When Co5CuSn6 (space group No. 164) is calculated with MS2, the density of electronic states g(E) within roughly 0.4 eV on either side of the Fermi level is 0.690 states/eV per atom.